First-principles data

Compound; Space group; System; Functional; Remark; Result
(-111)-oriented monoclinic HfO2 after surface hydroxylation (2.3 × 10¹⁴ terminal and 2.3 × 10¹⁴ bridging OH groups/cm²); -; "O atom (in C5H13O2Si; bonded to C and Si, and to Hf of the surface; one of 2 alike) of the adsorbed product of the step O-H* + Si(nPr)(OMe)3 → O-Si(nPr)(OMe)2* + MeOH, 0.76 nm⁻² coverage"; HSE06 ΔSCF on r2SCAN+rVV10 geometries; "not checked against measurements; the product may have lower forms"; core-level O 1s binding-energy shift (relative to O bonded to C and Si in gaseous Si(nPr)(OMe)3) -0.43 eV
beta-Si3N4; P63/m; Al on Si's site next to interstitial H, net spin 1 μB at charge -1 and 0 μB at charge -2; HSE06; "one charge is never the lowest (negative U); it has rearranged away from the named sites; the pair isn't bound at some charges; such values missed their lab check"; "relaxation energy in charge state -1, from the equilibrium geometry of charge state -2 2.04 eV; relaxation energy in charge state -2, from the equilibrium geometry of charge state -1 1.74 eV"
amorphous Ga2O3; -; one Ne atom, at one cell's lowest site, centred 2.28 Å from the nearest atom of the undisturbed glass, closest contact Ne to O 2.46 Å; r2SCAN+rVV10; "not checked against measurements; a learned potential made the glass; bonds of the glass change"; "solution energy E_sol (gas-phase reference, negative = bound) 0.35 eV; zero-point correction to the dissolution energy 0.03 eV"
Mo; Im-3m; vacancy-mediated Sb diffusion, replacing molybdenum, with a molybdenum-site vacancy as its partner; RPBE on r2SCAN geometries; the same calculation in r2SCAN missed its lab check on differences between solutes; "activation energy for diffusion including vacancy formation, thermal equilibrium vacancies 3.81 eV; extrinsic diffusion activation energy (fixed vacancy concentration) 1.02 eV"
lattice diffusion of Au in fcc Ir; -; -; RPBE; the same calculation in r2SCAN missed its lab check; overall diffusion activation energy (migration plus any defect formation) 3.72 eV
amorphous SiO2 with 4.1 F/nm²; -; ligand transfer F* + Al(C2H5)3 → C2H5* + AlF(C2H5)2, which hands C2H5 to a top Si atom (originally bonded to 3 O and 1 F), 1.45 nm² supercell; transition-state theory on rev-vdW-DF2//r2SCAN+rVV10; "r2SCAN+rVV10 missed its lab check on barriers; a higher saddle may lie on the way; one patch of a glass that a learned potential made; the surface is metastable, as it has a lower form"; "log10 of the rate coefficient in s⁻¹ for crossing the activation barrier from the adsorbed state, 150 °C 1.6; log10 of the rate coefficient in s⁻¹ for crossing the activation barrier from the adsorbed state, 250 °C 3.6; log10 of the rate coefficient in s⁻¹ for crossing the activation barrier from the adsorbed state, 350 °C 4.9"
amorphous phase of In-Ga-Zn-O with 2:3:1 cation stoichiometry; -; "In atom (bonded to 5 O; 3.84 Å from the defect) at interstitial H (charge -1; as H on metal; nearest metals Ga at 1.5 Å, Ga at 2.4 Å, Ga at 2.8 Å, Ga at 3.1 Å and Ga at 3.3 Å)"; r²SCAN; "such values missed their lab check, which had only other elements; a learned potential made the glass; usually not the lowest form at this charge; includes a lasting rearrangement of the glass"; "indium-115 quadrupolar coupling C_Q 235 MHz; electric field gradient asymmetry parameter 0.58"
shorted Al0.86Sc0.14N thin-film capacitor (wurtzite structure, (0001) orientation) with WN(0001) electrodes terminated by tungsten; -; film thickness: 8 cation planes, alloy order: zigzag minority-cation chains, electrodes: NiAs-type WN strained to the film, interfaces: abrupt, single domain; HSE06 band edges on the r2SCAN+rVV10 line-up; this method missed its lab check; "electron Schottky barrier height with polarization pointing away from the interface 1.69 eV; φBn at the interface where P points from the film into the electrode 2.44 eV; p-type SBH (polarization away from the interface) 3.18 eV; Φp (P pointing toward the interface) 2.42 eV"
BAs (F-43m) with C on 6.25% of the B sites (2.3×10²¹ cm⁻³); -; periodic array of neutral dopants, at the undoped r2SCAN lattice, no spin-orbit coupling; r²SCAN; "not checked against measurements; the band is ill-defined at some k-points; the Fermi level is uncertain"; electron Fermi energy referenced to the conduction band edge 0.405 eV
amorphous InGaZnO4 quenched at 270 K/ps; -; "O atom (bonded to 2 In and 2 Ga; 3.61 Å from the defect) at an O vacancy with one H 4.0 Å away (charge +1; as H on metal; the missing O was bonded to 1 In and 2 Zn; the metals nearest to the vacant site are Zn at 1.8 Å, In at 2.2 Å, Zn at 2.3 Å, In at 2.8 Å and Ga at 3.1 Å)"; r²SCAN; "such values missed their lab check; a learned potential made the glass; includes a lasting rearrangement of the glass"; "¹⁷O quadrupole coupling constant (C_Q) 1.74 MHz; electric field gradient asymmetry parameter 0.68"
amorphous phase of In-Ga-Zn-O with 1:2:1 cation stoichiometry; -; "O atom (bonded to 2 Ga and 2 Zn; to 2 Ga and 1 Zn without the defect; 2.35 Å from the defect) at an O vacancy with one H 2.4 Å away (charge -1; as H on metal; the missing O was bonded to 3 Ga; the metals nearest to the vacant site are Ga at 1.4 Å, Zn at 2.0 Å, Ga at 2.3 Å, Zn at 3.0 Å and Ga at 3.2 Å)"; r²SCAN; "such values missed their lab check; a learned potential made the glass; metals trap two of the electrons, and in HSE06 such forms are almost never as stable as charge +1"; "¹⁷O quadrupole coupling constant (C_Q) -3.85 MHz; electric field gradient asymmetry parameter 0.65"
gaseous YCl3(thf); -; name: trichloro(tetrahydrofuran)yttrium; G0W0@ωB97X-D3(BJ)//ωB97X-D3(BJ); not checked against measurements; "binding energy of occupied level 13, counted from the highest, with levels of like energy grouped 18.5 eV; binding energy of occupied level 14, counted from the highest, with levels of like energy grouped 18.6 eV; binding energy of occupied level 15, counted from the highest, with levels of like energy grouped 21.2 eV; binding energy of occupied level 16, counted from the highest, with levels of like energy grouped 21.3 eV; binding energy of occupied level 17, counted from the highest, with levels of like energy grouped 23.4 eV; binding energy of occupied level 18, counted from the highest, with levels of like energy grouped 25.4 eV"
atomic N adsorbed on GaN(10-10), with one NH2 on each top Ga and one H on each top N; -; adsorbate density 1.01 nm^-2; r2SCAN+rVV10; at best metastable, as a reacted form is lower in r2SCAN+rVV10; "E_def(surface) 0.60 eV; adsorbate-slab interaction energy, excluding deformation energies -1.86 eV; nonlocal dispersion component of E_ads -0.10 eV; change in zero-point energy upon adsorption 0.09 eV; maximum adsorbate vibrational wavenumber (harmonic approximation) 1015 cm⁻¹"
monoclinic ZrO2(001) hydroxylated to 7.5 bridged OH groups/nm²; -; "surface O atom (bonded to H and 2 Zr, and to Al of the adsorbate; 0.1 Å above the adsorbate-free surface's top heavy atom) beside the adsorbed product of the step O-H* + AlMe2Cl → O-AlMeCl* + CH4, 0.93 nm⁻² coverage"; r2SCAN ΔSCF on r2SCAN+rVV10 geometries; "its lab check passed, but had no case like this; the product may have lower forms"; "EB(O 1s) (adsorbate-free surface E_vac = 0, calibrated to one experimental line) 537.15 eV; binding energy offset of the oxygen 1s photoemission peak from the substrate's own peak 2.12 eV; O 1s BE shift from the substrate line (initial-state part only) 0.81 eV; core-hole screening contribution to the O 1s BE shift relative to the substrate signal 1.31 eV"
amorphous phase of In-Ga-Zn-O with 5:1:3 cation stoichiometry; -; "O atom (neighbours Ga at 1.82 Å (which has 4 O), In at 2.11 Å (6 O), In at 2.30 Å (5 O); 3.31 Å from the defect) at an O vacancy holding one H (charge +1; as H on metal; the missing O was bonded to 4 In; nearest metals In at 2.0 Å, In at 2.0 Å, In at 2.3 Å, In at 3.6 Å and In at 3.6 Å)"; HSE06 on r2SCAN geometries; "such values missed their lab check; a learned potential made the glass"; "¹⁷O quadrupole coupling constant (C_Q) 5.85 MHz; electric field gradient asymmetry parameter 0.62"
SiO2 film on the Si(001) substrate in model 3; -; "Si atom (bonded to 3 Si at 2.32 to 2.36 Å; 2.1 Å from the defect's centre; 4.6 Å into the Si from the interface) at a Si vacancy (charge -2; 3.4 Å into the Si from the interface) in a stack"; HSE06 ΔSCF; "atoms' shifts narrowly missed their lab check; one small model of the interface; the frozen core made Si's shifts 12% too large in test molecules; not converged with the cell's size"; ΔEB(Si 2p) referenced to the mean EB inside the Si without the defect -1.36 eV
Pca2_1 Hf0.5Zr0.5O2 (111) slab in vacuum (5 cation layers); -; P along c, Hf and Zr ordered on alternate planes, 2 NH substituted for as many O per 45 Å² on each face; LDA on r2SCAN+rVV10 geometries; "not checked against measurements; sensitive to the arrangement of H"; difference in vacuum energy level, positively poled face minus negatively poled face -1.24 eV
decomposition of SiH3N(CH3)2* to SiH2N(CH3)2* + H* over silicon-terminated Mo3Si(110) with preadsorbed fluorine (14.8 atoms/nm²); -; supercell area of 1.35 nm²; harmonic transition-state theory on rev-vdW-DF2; "this method missed its lab check on clean surfaces' barriers; the surface itself rearranges; counts from the reactant's rearranged layer; the top may be too high, as its layer is in a higher form than the reactant's; may include a further rebuilding of the surface; any barrier to entering the layer is left out; the saddle is mainly another motion than the bond's breaking; may be too fast, as any rise to the separated fragments isn't counted"; log₁₀ of the reaction probability per gas-surface collision at 300 °C, without blocking by the layer -8.1
θ-Al2O3; -; Hf_Al-Hf_Al pair, charge +1, spin 1/2, on the Al site with 6 O at a mean 1.93 Å and the Al site with 6 O at a mean 1.93 Å, about Cs symmetry, nucleus: Al with 6 O at 1.83 to 2.05 Å, 3.15 Å from the atom with the most spin; r2SCAN on HSE06 geometries; the isotropic part lacks core polarization; "²⁷Al isotropic hyperfine coupling constant 8.79 MHz; ²⁷Al dipolar hyperfine coupling b (A∥ = a_iso + 2b) 0.50 MHz"
clean (010)-oriented NiSi surface (Pnma convention, b shorter than a and c); -; C atom (bonded to H, N and C, and to Si of the surface) of intact adsorbed pyrrole, 0.89 nm⁻² coverage; r2SCAN on r2SCAN+rVV10 geometries; "the thin slab distorts; the surface is metastable, as it has a lower form"; "ground-state partial charge on C from Bader analysis -0.37 e; Bader charge on core-ionised C, counting the hole's positive charge -0.93 e; increase in the adsorbate's Bader electron population with the core hole (an overestimate of the charge transfer) 0.60"
P42/nmc tetragonal HfO2 containing 9.38% lanthanum and 9.38% phosphorus on the metal sites; -; fully relaxed Hf26La3P3O64 supercell, one special quasi-random structure; r²SCAN; "the same calculation in r2SCAN+rVV10 missed its lab check; the tetragonal cell is distorted, and is tetragonal only on average"; total energy relative to monoclinic -90.8 meV per formula unit
an extra C atom in amorphous Ti42C17N41; -; mean over cells, without zero-point energy; RPBE on rescaled r2SCAN geometries; "not checked against measurements; the glass itself settled at a site, which makes this unsure; a most stable site has a host atom moved to another place, and a lower one may have been missed; an unconverged hop may be higher; the glass itself settled at a saddle, which makes this unsure; one hop may have a higher saddle; exchange with the host's own atoms wasn't searched, and may be easier; for H in metallic glasses such barriers are mostly above the measured ones; a learned potential made the glass"; diffusion barrier 2.94 eV
bixbyite In2O3; Ia-3; Mg on In's site, on the In site with 6 O neighbours at a mean 2.19 Å, net spin 2 μB at charge +1 and 1 μB at charge 0; HSE06 + one-dimensional multiphonon theory; "the same atoms are lower as another defect; the host also self-traps holes; from an extrapolated curve; such values missed their lab check badly, and real capture can be far faster"; "direct multiphonon hole capture cross-section at 300 K, charge state 0 2.1e-15 cm²; direct multiphonon hole capture cross-section at 150 K, charge state 0 1.5e-15 cm²; direct multiphonon hole capture cross-section at 450 K, charge state 0 2.6e-15 cm²; nonradiative hole capture coefficient at 300 K, direct multiphonon emission, for a centre initially in charge state 0 1.1e-08 cm³/s; local Arrhenius activation energy of the cross-section for capturing a hole at charge 0, near 300 K 0.01 eV"
α-In2Se3-type Al2SSe2 monolayer ordered S-Al-Se-Al-Se upward; -; reversed form (fourfold metal on top), relaxed cell, vs. polar form with fourfold metal at bottom; LDA; not checked against measurements; relative energy with respect to the polar structure 53.97 meV per 5-atom cell
cubic Y2O3; -; Si_Y-Zr_Y pair, lowest-energy configuration for each charge state; DD-r2SCAN; "the pair may not be bound; its two charges lie on unlike sites or axes; not checked against measurements"; "(2+/0) thermodynamic transition level above the valence band edge 5.17 eV; pressure coefficient of the (+2/0) transition level relative to the valence band maximum 30 meV/GPa; pressure dependence of the (+2/0) level depth below EC, d(EC − ET)/dP -1 meV/GPa"
amorphous indium-gallium oxide (1:5 In:Ga); -; "O atom (bonded to 1 In and 2 Ga; 2.94 Å from the defect) at an O vacancy (charge +2; the missing O was bonded to 1 In and 2 Ga; nearest metals Ga at 2.2 Å, Ga at 2.4 Å, Ga at 2.8 Å, Ga at 2.8 Å and In at 2.9 Å)"; r²SCAN; "not checked against measurements; a learned potential made the glass; without the cell's charged background, about 0.2 eV higher per unit of positive charge; with the core hole its sign may differ"; "initial-state O 1s core-level binding energy shift relative to the O average in the defect-free film 0.64 eV; initial-state O 1s core-level shift (CLS) from the same atom's binding energy in the pristine structure 0.35 eV"
a shorted capacitor of polar (Pca21) Hf0.5Zr0.5O2 (111) between Ru(0001) electrodes; -; 6 cation planes thick, ordered alloy, hcp Ru strained to fit the film, abrupt single-domain model, polarization counted from cubic fluorite, with Hf in place of all the outermost cations at its top interface, polarized away from the top interface; PBEsol on r2SCAN+rVV10 geometries; not checked against measurements; electric field across the film thickness (negative when opposing the polarisation) 1.8 MV/cm
amorphous phase of In-Ga-Zn-O with 3:1:1 cation stoichiometry; -; "In atom (bonded to 5 O; 2.85 Å from the defect) at interstitial H (charge -1; as a hydroxyl; nearest metals In at 2.6 Å, Zn at 2.8 Å, In at 2.8 Å, In at 2.9 Å and In at 3.0 Å)"; r²SCAN; "such values missed their lab check, which had only other elements; a learned potential made the glass; it may ionize in a larger cell; metals trap two of the electrons, and in HSE06 such forms are almost never as stable as charge +1; includes a lasting rearrangement of the glass"; "indium-115 quadrupolar coupling C_Q -303 MHz; electric field gradient asymmetry parameter 0.32"
FE Hf0.5Zr0.5O2(111) (Pca2_1) between (111)-oriented rhodium plates with no voltage across them; -; 6 cation planes thick, ordered alloy, fcc Rh strained to fit the film, abrupt single-domain model, polarization counted from cubic fluorite, with 1 O removed for each outermost cation at its top interface, polarized away from the top interface; TASK on r2SCAN+rVV10 geometries; not checked against measurements; electric field across the film thickness (negative when opposing the polarisation) 3.7 MV/cm
amorphous phase of In-Ga-Zn-O with 1:1:4 cation stoichiometry; -; "In atom (with a share of the trapped electrons; neighbours O at 2.15, 2.23, 2.29 and 2.31 Å; nearest metal Zn at 2.72 Å; 1.51 Å from the defect) at an O vacancy (charge 0; the missing O was bonded to 2 In and 2 Zn; nearest metals In at 1.5 Å, Zn at 1.8 Å, Zn at 2.2 Å, Ga at 3.0 Å and In at 3.1 Å)"; r2SCAN ΔSCF; "not checked against measurements; a learned potential made the glass"; In 3d core-level binding energy shift relative to the In average in the defect-free film -0.61 eV
amorphous gallium-zinc oxide (2:1 Ga:Zn); -; "Ga atom (bonded to 5 O; to 4 O without the defect; 2.43 Å from the defect) at interstitial H (charge +1; as a hydroxyl; nearest metals Ga at 2.4 Å, Zn at 2.5 Å, Zn at 2.6 Å, Ga at 2.7 Å and Ga at 3.0 Å)"; r²SCAN; "such values missed their lab check; a learned potential made the glass; includes a lasting rearrangement of the glass"; "⁷¹Ga quadrupolar coupling constant C_Q 25.6 MHz; electric field gradient asymmetry parameter 0.34"
reaction Ni(EtCp)2(g) + 2 SiH2I2(g) → NiSi2(s) + 2 cyclo[C(CHCH3)CHCHCHCH](g) + 3 H2(g) + 2 I2(g); -; -; rev-vdW-DF2; this method missed its lab check, putting depositions too far uphill; "reaction energy from total electronic energies 2.70 eV; free energy change of the reaction at 200 °C, 1 bar of each gas 0.02 eV; free energy change of the reaction at 300 °C, 1 bar of each gas -0.46 eV; free energy change of the reaction at 400 °C, 1 bar of each gas -0.94 eV"